{"compound": "triclinic CuCoLa3", "space_group": "P-1", "method": "r²SCAN", "elastic stiffness C24 [GPa]": -0.3, "elastic stiffness C25 [GPa]": 7.1, "elastic stiffness C26 [GPa]": -4.0, "elastic stiffness C34 [GPa]": 2.1, "elastic stiffness C35 [GPa]": -5.1, "elastic stiffness C36 [GPa]": 0.3}
{"compound": "rhombohedral Hg6AgF12", "space_group": "R-3", "method": "r²SCAN", "⟨ε_2^inter⟩ (800–2500 nm)": 1.2}
{"compound": "orthorhombic ordered KNa0.5Li0.5Se", "space_group": "Ibam", "method": "r²SCAN+rVV10 shifted to the HSE06 gap", "n_a(589 nm)": 2.03, "b-axis refractive index at 589 nm": 2.05, "n (E ∥ c, λ = 589 nm)": 2.02}
{"compound": "BiNiO3", "space_group": "R3", "method": "r²SCAN+U", "elastic stiffness C15 [GPa]": -5.3}
{"compound": "monoclinic URb2O2Cl4", "space_group": "C2/m", "method": "r²SCAN+rVV10", "size of the Cl NMR quadrupolar coupling C_Q [MHz]": 11.9, "highest NQR transition frequency for Cl [MHz]": 6.39}
{"compound": "monoclinic Tl3K2Cl5", "space_group": "C2/m", "method": "r²SCAN", "r2SCAN-calculated gap in the absence of spin-orbit effects [eV]": 2.80}
{"compound": "CuNiRhS4", "space_group": "Imma", "method": "r²SCAN", "elastic stiffness C11 [GPa]": 179, "elastic stiffness C12 [GPa]": 79.2, "elastic stiffness C13 [GPa]": 87.4, "elastic stiffness C22 [GPa]": 176, "elastic stiffness C23 [GPa]": 90.7, "elastic stiffness C33 [GPa]": 170}
{"compound": "hexagonal SnAlHf4N2", "space_group": "P-6m2", "method": "r²SCAN", "heat of formation [eV per atom]": -1.13}